First-principles data

Crystal  System  Theory  Remark  Segregation energy at the most stable site, relative to the most stable site in bulk Cu (negative = bound) [eV]
Zn at the Σ19 (331)[1-10] symmetric tilt grain boundary in fcc Cu  0.9 solute atoms per nm²  r2SCAN  this method missed its lab check  -0.08